Crystal & System & Method & Remark & Result \\
\hline
amorphous SiO2 with a surface OH density of 4.1 nm⁻² & etch step (*O)Si(OH)3 + H2O(g) + H2O(g) → *OH + H2O(g) + Si(OH)4(g) (H2O breaking the last Si-O back bond, with a second H2O as the proton's relay; once the site has reacted with 2 H2O), reacting Si initially has O nearest neighbors at 1.61, 1.61, 1.63 and 1.65 Å and loses its bond to the one at 1.63 Å, 1.45 nm² cell & RPBE//r2SCAN+rVV10 & not checked against measurements; one patch of a glass that a learned potential made; one site of one small amorphous model; the surface is metastable, as it has a lower form & E_coads (both molecules before reaction, negative when bound) -0.39 eV; energy of reaction for infinitely separated reactants and products -0.09 eV; reaction energy from separated reactants to adsorbed products -0.29 eV; product desorption energy (total for both gas molecules) 0.20 eV \\
Si(100)-(2×1) surface with one NH2 and one H per dimer (all NH2 on the same side of the dimer row) & etch step (*Si)2(*SiH)Si(NH2) + HF(g) + H2O(g) → (*Si)2(*SiH)SiF + H2O(g) + NH3(g) (HF replacing NH2, with H2O as the proton's relay), A_cell = 1.18 nm² & HSE06-D3(BJ)//r2SCAN+rVV10 & not checked against measurements & E_coads (both molecules before reaction, negative when bound) -1.33 eV; energy of reaction for infinitely separated reactants and products -0.74 eV; reaction energy from separated reactants to adsorbed products -1.46 eV; product desorption energy (total for both gas molecules) 0.72 eV \\
β-Si3N4(0001) with a NH2 coverage of 6.0 nm⁻² and a NH coverage of 6.0 nm⁻² & etch step (*N)SiF3 + H2O(g) + H2O(g) → *NH + H2O(g) + SiF3(OH)(g) (H2O breaking the last Si-N back bond, with a second H2O as the proton's relay; once the site has reacted with 2 HF; the site also has a dative bond), 1.50 nm² slab cell & ωB97M-V//r2SCAN+rVV10 & not checked against measurements; the reference surface relaxed to a lower form & E_coads of both molecules before reaction (negative if bound) -1.08 eV \\